| Crystal | Symmetry | Method | Remark | E_f [eV/atom] |
|---|---|---|---|---|
| PdAuNiIn | No. 47 | PET-OMat-S (machine-learned potential) | - | -0.25 |
| Rh4TiAl5 | P4/mmm | DFT-HSE06 | doubtful: it includes the strain energy of another functional's geometry | -1.17 |
| Sc7InN8 | No. 123 | DFT (LDA) | doubtful: it includes the strain energy of another functional's geometry | -2.01 |
| WRh2Al | No. 123 | TM | - | -0.60 |
| RbVCl6 | No. 12 | DFT-HSE06 | - | -1.32 |
| NbRu3Al2 | No. 65 | r2SCAN+SOC | - | -0.71 |
| Zn2SnGeN4 | No. 82 | DFT-r2SCAN | - | -0.20 |
| SrLaNi4 | No. 216 | DFT-r2SCAN | - | -0.09 |